When LaAlTa2Se8 (lanthanum aluminum tantalum selenide) (C2) is calculated with GGA-PBEsol (remark: doubtful: it includes the strain energy of another functional's geometry), the enthalpy of formation is -0.8 eV atom⁻¹.

When N3 Nb2 Si1 (P-3m1) is calculated with PET-OMat-S (machine-learned potential), the lowest Γ-point phonon frequency excluding acoustic modes (imaginary reported as negative) is 64.28 1/cm.

When Al3 As2 P1 (P3m1) is calculated with PBE+D3, the directional harmonic mean hole mass ⟨1/mh*⟩⁻¹ is 0.271 m_0, the G_VRH is 43.28 GPa, the polycrystalline Young's modulus (Hill) is 108.7 GPa, the elastic constant C11 is 140.2 GPa and the elastic constant C12 is 45.69 GPa.

When Cd1 Cl1 I2 Mg2 P1 (P4/mmm) is calculated with PET-OMAD-S (machine-learned potential), the G_VRH is 31.12 GPa, the polycrystalline Young's modulus (Hill) is 78.30 GPa, the elastic constant C11 is 99.84 GPa, the elastic constant C12 is 33.10 GPa, the elastic constant C13 is 29.76 GPa and the elastic constant C33 is 100.7 GPa.